DFT results

r²SCAN with half a core hole predicts that an O atom (neighbours In at 2.06 Å (which has 6 O), In at 2.11 Å (6 O), In at 2.20 Å (6 O), In at 2.27 Å (5 O)) in amorphous ternary oxide containing indium and gallium in a mole ratio of 3 to 1 (defect-free quenched configuration #5, spectral broadening 1 eV, measured ZnO peak used as the energy calibration standard) (remark: such values missed their lab check; a learned potential made the glass) has a leading-edge position of the O K-edge XAS at σ_abs = 0.25 Mb of 531.89 eV, an O K-edge absorption centroid position in the 528–548 eV window of 538.55 eV, an O K-edge XAS peak position (1st of 3 peaks) of 534.2 eV, an O K-edge XAS peak position (peak 2 of 3) of 537.5 eV and a photon energy at the 3rd of 3 O K-edge absorption maxima of 542.1 eV.